{"formula": "monoclinic Mg-Ag-Ga compound Mg₂Ag₃Ga", "sg": "No. 10", "xc": "DFT-r2SCAN", "interband ε2 (0.5 eV)": 70, "interband ε2 (0.75 eV)": 32, "interband ε2 (1 eV)": 23, "interband ε2 (1.25 eV)": 21, "interband ε2 (1.5 eV)": 23, "interband ε2 (2 eV)": 22}
{"formula": "tetragonal Ba-Ag-Au-Bi compound Ba₂AgAu₃Bi₄", "sg": "No. 115", "xc": "r2SCAN+rVV10", "interband ε2 (0.5 eV)": 16, "interband ε2 (0.75 eV)": 20, "interband ε2 (1 eV)": 18, "interband ε2 (1.25 eV)": 19, "interband ε2 (1.5 eV)": 18, "interband ε2 (2 eV)": 18}
{"formula": "tetragonal lanthanum platinum aluminum silicide La₂Pt₄AlSi₃", "sg": "No. 115", "xc": "DFT-r2SCAN", "interband ε2 (0.5 eV)": 66, "interband ε2 (0.75 eV)": 45, "interband ε2 (1 eV)": 32, "interband ε2 (1.25 eV)": 21, "interband ε2 (1.5 eV)": 15, "interband ε2 (2 eV)": 10}
{"formula": "Mg3Pd2Ga2", "sg": "R-3m", "xc": "DFT-r2SCAN", "interband ε2 (3 eV)": 11, "interband ε2 (5 eV)": 4.4}
{"formula": "tetragonal chromium iron gallium carbide CrFe₂GaC", "sg": "No. 123", "xc": "DFT-r2SCAN", "interband ε2 (0.5 eV)": 39, "interband ε2 (0.75 eV)": 33, "interband ε2 (1 eV)": 27, "interband ε2 (1.25 eV)": 25, "interband ε2 (1.5 eV)": 22, "interband ε2 (2 eV)": 18}
{"formula": "monoclinic Sc-Ni-Sn compound Sc₂NiSn", "sg": "No. 11", "xc": "DFT-r2SCAN", "interband ε2 (3 eV)": 13, "interband ε2 (5 eV)": 8.3}
{"formula": "Y4SbAs2Te", "sg": "P2/m", "xc": "r2SCAN+rVV10", "interband ε2 (3 eV)": 10, "interband ε2 (5 eV)": 9.7}
{"formula": "orthorhombic manganese boride Mn₅B₆", "sg": "No. 65", "xc": "DFT-r2SCAN", "interband ε2 (0.5 eV)": 65, "interband ε2 (0.75 eV)": 44, "interband ε2 (1 eV)": 31, "interband ε2 (1.25 eV)": 28, "interband ε2 (1.5 eV)": 24, "interband ε2 (2 eV)": 19}
{"formula": "ScHf3N2", "sg": "P-3m1", "xc": "DFT-r2SCAN", "interband ε2 (0.5 eV)": 24, "interband ε2 (0.75 eV)": 21, "interband ε2 (1 eV)": 18, "interband ε2 (1.25 eV)": 18, "interband ε2 (1.5 eV)": 9.1, "interband ε2 (2 eV)": 14}
{"formula": "NbVCAs", "sg": "P63mc", "xc": "DFT-r2SCAN", "interband ε2 (3 eV)": 12, "interband ε2 (5 eV)": 12}
{"formula": "rhombohedral Nb₆C₃N", "sg": "No. 146", "xc": "DFT-r2SCAN", "interband ε2 (0.5 eV)": 36, "interband ε2 (0.75 eV)": 33, "interband ε2 (1 eV)": 40, "interband ε2 (1.25 eV)": 35, "interband ε2 (1.5 eV)": 30, "interband ε2 (2 eV)": 26}
{"formula": "tetragonal Ca-Ag-Sn compound Ca₂AgSn₅", "sg": "No. 121", "xc": "DFT-r2SCAN", "interband ε2 (3 eV)": 9.6, "interband ε2 (5 eV)": 5.2}
{"formula": "tetragonal Ni-Cu-Zn compound Ni₂CuZn₃", "sg": "No. 123", "xc": "DFT-r2SCAN", "interband ε2 (3 eV)": 8.8, "interband ε2 (5 eV)": 7.9}
{"formula": "monoclinic Zr-Ga compound Zr₃Ga₇", "sg": "No. 12", "xc": "DFT-r2SCAN", "interband ε2 (3 eV)": 20, "interband ε2 (5 eV)": 12}
{"formula": "tetragonal iron ruthenium sulfide FeRuS₂", "sg": "No. 115", "xc": "r2SCAN+rVV10", "interband ε2 (0.5 eV)": 31, "interband ε2 (0.75 eV)": 29, "interband ε2 (1 eV)": 24, "interband ε2 (1.25 eV)": 23, "interband ε2 (1.5 eV)": 22, "interband ε2 (2 eV)": 17}
{"formula": "Ca5AuPb4", "sg": "P4/mmm", "xc": "DFT-r2SCAN", "interband ε2 (0.5 eV)": 45, "interband ε2 (0.75 eV)": 35, "interband ε2 (1 eV)": 21, "interband ε2 (1.25 eV)": 14, "interband ε2 (1.5 eV)": 12, "interband ε2 (2 eV)": 7.4}
{"formula": "Mg2AgAu4Al", "sg": "R-3m", "xc": "DFT-r2SCAN", "interband ε2 (0.5 eV)": 95, "interband ε2 (0.75 eV)": 42, "interband ε2 (1 eV)": 33, "interband ε2 (1.25 eV)": 25, "interband ε2 (1.5 eV)": 23, "interband ε2 (2 eV)": 22}
{"formula": "orthorhombic silver gold antimonide Ag₂Au₅Sb", "sg": "No. 65", "xc": "DFT-r2SCAN", "interband ε2 (0.5 eV)": 118, "interband ε2 (0.75 eV)": 83, "interband ε2 (1 eV)": 50, "interband ε2 (1.25 eV)": 32, "interband ε2 (1.5 eV)": 22, "interband ε2 (2 eV)": 13}
{"formula": "tetragonal Sc-Ru-Cu compound Sc₃RuCu₂", "sg": "No. 123", "xc": "DFT-r2SCAN", "interband ε2 (0.5 eV)": 41, "interband ε2 (0.75 eV)": 18, "interband ε2 (1 eV)": 20, "interband ε2 (1.25 eV)": 14, "interband ε2 (1.5 eV)": 15, "interband ε2 (2 eV)": 13}
{"formula": "orthorhombic terbium rhenium carbide Tb₂ReC₂", "sg": "No. 62", "xc": "DFT-r2SCAN", "interband ε2 (3 eV)": 11, "interband ε2 (5 eV)": 7.2}
{"formula": "monoclinic Ca-Au-Zn compound CaAuZn₁₁", "sg": "No. 12", "xc": "DFT-r2SCAN", "interband ε2 (3 eV)": 12, "interband ε2 (5 eV)": 3.9}
{"formula": "monoclinic Ta-W-Mo compound TaW₂Mo₈", "sg": "No. 12", "xc": "DFT-r2SCAN", "interband ε2 (0.5 eV)": 56, "interband ε2 (0.75 eV)": 25, "interband ε2 (1 eV)": 26, "interband ε2 (1.25 eV)": 26, "interband ε2 (1.5 eV)": 30, "interband ε2 (2 eV)": 29}
{"formula": "monoclinic Y₄BiAsTe₂", "sg": "No. 10", "xc": "r2SCAN+rVV10", "interband ε2 (0.5 eV)": 11, "interband ε2 (0.75 eV)": 6.3, "interband ε2 (1 eV)": 7.1, "interband ε2 (1.25 eV)": 4.3, "interband ε2 (1.5 eV)": 3.4, "interband ε2 (2 eV)": 4.9}
{"formula": "monoclinic Ba-Au-Al compound BaAu₂Al₃", "sg": "No. 12", "xc": "DFT-r2SCAN", "interband ε2 (3 eV)": 13, "interband ε2 (5 eV)": 4.0}
{"formula": "YRhSn", "sg": "Pnma", "xc": "DFT-r2SCAN", "interband ε2 (0.5 eV)": 53, "interband ε2 (0.75 eV)": 49, "interband ε2 (1 eV)": 31, "interband ε2 (1.25 eV)": 18, "interband ε2 (1.5 eV)": 13, "interband ε2 (2 eV)": 13}
{"formula": "hexagonal Pr-Rh-Sn compound PrRhSn", "sg": "No. 189", "xc": "DFT-r2SCAN", "interband ε2 (3 eV)": 18, "interband ε2 (5 eV)": 9.4}
{"formula": "Rh3Ga2Al", "sg": "P4/mmm", "xc": "DFT-r2SCAN", "interband ε2 (0.5 eV)": 18, "interband ε2 (0.75 eV)": 21, "interband ε2 (1 eV)": 21, "interband ε2 (1.25 eV)": 19, "interband ε2 (1.5 eV)": 17, "interband ε2 (2 eV)": 13}
{"formula": "orthorhombic rhodium silicide RhSi₂", "sg": "No. 64", "xc": "DFT-r2SCAN", "interband ε2 (0.5 eV)": 50, "interband ε2 (0.75 eV)": 41, "interband ε2 (1 eV)": 22, "interband ε2 (1.25 eV)": 14, "interband ε2 (1.5 eV)": 15, "interband ε2 (2 eV)": 12}
{"formula": "orthorhombic barium silver indium germanide BaAgIn₂Ge", "sg": "No. 44", "xc": "DFT-r2SCAN", "interband ε2 (3 eV)": 15, "interband ε2 (5 eV)": 5.7}
{"formula": "orthorhombic Ba-Mg-Rh-In compound BaMgRhIn₃", "sg": "No. 51", "xc": "DFT-r2SCAN", "interband ε2 (3 eV)": 11, "interband ε2 (5 eV)": 5.4}
{"formula": "tetragonal Ca-Cu-Zn-Ga compound Ca₂CuZn₄Ga₃", "sg": "No. 115", "xc": "DFT-r2SCAN", "interband ε2 (3 eV)": 10, "interband ε2 (5 eV)": 5.8}
{"formula": "rhombohedral PaHSeBr", "sg": "No. 160", "xc": "r2SCAN+rVV10", "interband ε2 (3 eV)": 3.7, "interband ε2 (5 eV)": 3.7}